PBEsol run on Cu2SeTe (P-6m2) (remark: without LO-TO splitting) finished: maximum zone-center phonon frequency (no LO-TO splitting) = 189 1/cm